amorphous Si3N4 with 4.3 NH2 and 4.3 NH per nm², reaction [C6H4N3]* + Mo(CO)6 → [C6H4N3]Mo(CO)5* + CO at a full inhibitor layer of benzotriazole (bound by benzotriazole + NH2* → C6H4N3* + NH3; 3.4 per nm²), 1.16 nm² cell, gas at 10 Pa
functional: transition-state theory on optB88-vdW//r2SCAN+rVV10
remark: not checked against measurements; its edge-sharing tetrahedra may be unusually reactive; one patch of a glass that a learned potential made; other bonds change too; the slab has a lower form; with estimated vibrations
Arrhenius parameter E_a for the rate constant from the adsorbed state at 250 °C: 1.70 eV
log10 of the rate constant from the adsorbed state in s⁻¹ at 250 °C: -4.1
log10 of the reverse rate constant in s⁻¹ at 250 °C: 7.6
log10 of the reactive sticking coefficient at 250 °C: -13.9

GaSb (F-43m), Mg on Ga's site at the antiphase boundary on (110), charge -1
functional: r2SCAN (VASP)
Bader charge of Mg at the site nearest the fault plane: 1.5 e
closest magnesium–gallium contact at the position nearest the plane of the fault: 2.545 Å
Mg off-site displacement (site nearest the fault plane): 0.13 Å
net atomic charge of Mg from Bader analysis, far from the fault: 1.5 e
smallest magnesium–antimony separation well away from the fault: 2.740 Å
Mg off-site displacement (far from the fault plane): 0.01 Å

In-Ga-Zn oxide (amorphous, 3:1:1 metal atomic ratio), O atom (bonded to 2 In, 1 Ga and 1 Zn; 2.45 Å from the defect) at interstitial H (charge +1; as a hydroxyl; nearest metals Ga at 2.6 Å, In at 2.6 Å, In at 2.6 Å, In at 3.0 Å and Zn at 3.2 Å)
functional: LAK on r2SCAN geometries
remark: such values missed their lab check; a learned potential made the glass
¹⁷O quadrupolar coupling constant C_Q: 2.90 MHz

pristine CoSi2(111) terminated by a complete Si–Co–Si triple layer, C atom (bonded to 3 H and N; C-N 1.49 Å; one of 8 alike) of intact adsorbed Ta(NMe2)5, coverage 0.91 per nm²
functional: r2SCAN ΔSCF on r2SCAN+rVV10 geometries
remark: not checked against measurements; at best metastable, as a reacted form is lower
C 1s photoemission binding-energy shift ΔE_b from the C site bonded to 3 H and N in the gas-phase PDMAT precursor, corrected by adding the surface's pre-adsorption work function: -0.08 eV
initial-state part of the C 1s shift (relative to C bonded to 3 H and N in gaseous Ta(NMe2)5, after adding the adsorbate-free surface's work function): 1.86 eV
final-state (screening) part of the C 1s shift (relative to C bonded to 3 H and N in gaseous Ta(NMe2)5, after adding the adsorbate-free surface's work function): -1.94 eV

0.25 ML O(hcp)/Ru(0001)-(2×2), surface Ru atom (bonded to 9 Ru, and to 2 C of the adsorbate; 1.1 Å below the adsorbate-free surface's top heavy atom; one of 2 alike) beside the adsorbed product of the step RuCp2 → Ru(C5H5)* + C5H5*, coverage 0.99 per nm²
functional: r2SCAN ΔSCF on r2SCAN+rVV10 geometries
remark: its lab check passed, but had no case like this; the product may have lower forms
Ru 3d5/2 core-level binding energy (CLBE, Fermi-level reference, aligned to one measured peak): 279.80 eV
ruthenium 3d5/2 core-electron binding energy shift (ΔCEBE) from the same level in the substrate: -0.20 eV
initial-state contribution to the substrate-referenced ruthenium 3d5/2 binding-energy shift: -0.21 eV
final-state term of ΔE_B(Ru 3d5/2) relative to the substrate peak: 0.01 eV

LaSi2 (No. 141), V_Si center
functional: PBEsol + dilute-defect thermodynamics
remark: the same calculation in r2SCAN missed its lab check on diffusion in compounds
apparent defect formation energy at 300 °C, stoichiometric composition: 1.03 eV
apparent defect formation energy at 300 °C, 0.2 at.% excess La: 0.00 eV
apparent defect formation energy at 300 °C, 0.2 at.% excess Si: 1.41 eV

bare GaAs(110), surface Ga atom (bonded to 3 As, and to N of the adsorbate; 0.1 Å below the adsorbate-free surface's top heavy atom) beside the adsorbed product of the step SiMe3(NMe2) → SiMe3* + NMe2*, coverage 0.74 per nm²
functional: r2SCAN on r2SCAN+rVV10 geometries
remark: the product may have lower forms
Bader charge on Ga in the ground state: 1.01 e
net Bader charge of the core-ionized gallium atom, core-hole charge included: 1.02 e

second transition state (TS2) in the mechanism by which HCl cleaves the In–N bond of In(OH)2(H2O)-NH2 (a cluster representing InN) in water, 3 further explicit waters, etchant at 1 mol/L, its parts already together, a path on which the metal first binds the new group; at this point: In-N breaks
functional: B3LYP-D4/C-PCM
In–N_LG distance (LG: leaving group): 2.991 Å
unsigned wavenumber of the imaginary mode: 161 cm⁻¹